{"compound": "Sr2CdZnO2Se2", "space_group": "P3m1", "system": "on the lattice of Sr2CdZnO2S2", "method": "hybrid DFT (HSE06)", "calculated smallest direct gap [eV]": 2.786, "hole mass (harmonic mean over directions) [m_e]": 0.468, "shear modulus (Hill average) [GPa]": 29.89, "Young's modulus (Hill average) [GPa]": 79.75, "elastic constant C11 [GPa]": 126.1, "elastic constant C12 [GPa]": 69.20}
{"compound": "triclinic Cd4Mg4SSe4Te3", "space_group": "P1", "method": "MN12-SX", "calculated smallest direct gap [eV]": 0.964}
{"compound": "orthorhombic AsB3P2", "space_group": "Pmm2", "system": "at 8 GPa", "method": "evGW@r2SCAN", "calculated smallest direct gap [eV]": 1.966}
{"compound": "NaPb2GaO4", "space_group": "I-42m", "system": "on the lattice of NaCd2GaO4", "method": "HSE12", "calculated smallest direct gap [eV]": 2.297}
{"compound": "monoclinic tritin tetroxide (Sn3O4)", "space_group": "P21/c", "system": "uniaxial [001] strain of -0.75%", "method": "AK13", "calculated smallest direct gap [eV]": 2.793}
{"compound": "triclinic Al3AsTe4Zn", "space_group": "P1", "method": "mBJ", "calculated smallest direct gap [eV]": 2.300}
{"compound": "monoclinic B2Cu2S3Se", "space_group": "Pc", "system": "uniaxial [100] strain of -1.5%", "method": "HLE16", "calculated smallest direct gap [eV]": 2.773}
{"compound": "monoclinic As5Ga", "space_group": "Cc", "method": "HSE12s", "calculated smallest direct gap [eV]": 1.083}